Task: estimate the PBEsol with the coupling to phonons result for Hf$_{6}$CoBi$_{2}$ intermetallic (P$\bar{6}$2m).
Answer: electronic heat capacity coefficient γ$_{el}$ 17.72 mJ/(mol K²)